DFT results

Formula & Symmetry & System & Method & Remark & Result \\
\hline
CuAl$_4$ & R$\bar{3}$m, rhombohedral & - & DFT-r2SCAN & - & calculated density 3.818 g/cm³; avg. NN distance r$_{NN}$ 2.667 Å; a-axis lattice constant 2.785 Å; cell length c 33.30 Å; mean Cu-site bond distance (CN = 12) 2.687 Å \\
W2NiSi & P4/mmm & - & DFT-HSE06 & - & ΔE$_f$ 0.10 eV atom⁻¹ \\
CaPtZn$_2$ & P4/mmm, tetragonal & - & BLYP & doubtful & average electron speed at the Fermi level 7.860 10⁵ m/s \\
TaMo$_2$AlB$_8$ & P6/mmm, hexagonal & - & MS-PBEl & - & electronic density of states near the Fermi level (within about 0.4 eV) 0.297 states/eV per atom \\
Cu$_8$SF$_6$ & R$\bar{3}$, rhombohedral & - & PET-MAD-S 1.6 (machine-learned potential) & - & Voigt–Reuss–Hill shear modulus 17.71 GPa; Hill Young's modulus E$_H$ 48.71 GPa; C$_{11}$ 81.19 GPa; C$_{12}$ 47.83 GPa; C$_{13}$ 62.67 GPa; C$_{33}$ 84.46 GPa \\
Na2LiPO4 & I-42m & - & AM05 & - & calculated band gap 4.24 eV \\
BaRhAsO$_6$ & P312, trigonal & on the lattice of BaRhSbO6 & optPBE-vdW & - & largest local magnetic moment (spin contribution) 0.988 Bohr magnetons \\
ordered Mg$_{0.5}$Zn$_{1.5}$Ni & P6/mmm, hexagonal & - & DFT-HSE06 & - & lowest zone-centre optic mode frequency (negative when imaginary) 38.85 1/cm \\